{"compound": "Bi4Sb2SeTe8", "space_group": "Cm, #8", "system": "sheet, layer count 2", "method": "r²SCAN+D3(BJ)", "calculated minimum vertical band gap [eV]": 0.768}
{"compound": "Ca6MoO8", "space_group": "Fm-3m, #225", "method": "PBEsol+DMFT", "largest screened d-shell local moment in the paramagnetic phase [μ_B]": 1.773, "max. instantaneous d moment [μ_B]": 2.121}